ωB97M-V//r2SCAN+rVV10 run on methylated amorphous SiO₂ as a model for SiOCH, with 2.8 Si–CH₃ nm⁻² and 1.4 OH nm⁻², reaction O-H* + AlHMe2 → O-AlMe2* + H2 (AlHMe2 = hydridodimethylaluminium), surface cell area 1.45 nm² (remark: not checked against measurements; one patch of a glass that a learned potential made; the slab may have a lower form) finished: reaction energy from the separated reactants to the adsorbed products = -1.97 eV, ΔEr for non-interacting reactants going to non-interacting products = -1.87 eV, byproduct desorption energy, E_des = 0.10 eV
r2SCAN+rVV10 on r2SCAN geometries run on Ru [P6₃/mmc], (0001) cleavage through a layer of substitutional Li on Ru sites, 3.95 Li atoms/nm² (1 per 4 primitive surface cells), charge-neutral supercell, cleaved between atomic layers 2.13 Å apart (remark: the same calculation in r2SCAN missed its lab check) finished: E_seg per Li atom (bulk → relaxed cleavage surface, negative values weaken cohesion) = -1.42 eV, relative change in relaxed W_sep vs. the pure crystal = -13.8 %
B3LYP-D4/C-PCM run on first intermediate in the aqueous cleavage of the B-O bond of B(OH)2-OSi(OH)3 (a cluster model of borosilicate glass) by H2PO4⁻, 3 further explicit waters, etchant at 1 mol/L, associative path; at this point: adduct finished: r(B–O_leaving) = 1.459 Å
r2SCAN with semicore states run on low-density amorphous InGaZnO₄ (5.53 g/cm³), O atom (bonded to 2 In and 1 Ga at 1.84 to 2.12 Å), defect-free, melt-quenched sample 5 (remark: such values missed their lab check; a learned potential made the glass) finished: ¹⁷O QCC (C_Q) = 4.91 MHz